Simulation summary

formula & space group & case & observed & method & remark & result \\
\hline
hexagonal InGaO3 & P63/mmc & - & InGaO3 (β-Ga2O3 type, C2/m): band gap 3.3 eV (approximate) & LDA & - & calculated widest DOS gap near the Fermi level E$_F$ 1.541 eV; calculated electronic gap between occupied and empty levels 1.541 eV \\
quartz (silica) & P3$_2$21, trigonal & Fe$_{Si}$, site fraction 1/9 & undoped SiO2 (hexagonal, P3121): band gap 8.9 eV (direct) & GGA-PBEsol & - & calculated widest DOS gap near the Fermi level E$_F$ 2.164 eV; calculated electronic gap between occupied and empty levels 0.749 eV \\
In$_3$Al$_5$PAs$_7$ & Pm, monoclinic & - & - & DD-r2SCANH & - & calculated widest DOS gap near the Fermi level E$_F$ 2.102 eV; calculated electronic gap between occupied and empty levels 2.102 eV \\
K$_2$HfPoO$_6$ & Fm$\bar{3}$m, cubic & - & - & DD-r2SCANH & doubtful & calculated widest DOS gap near the Fermi level E$_F$ 2.901 eV \\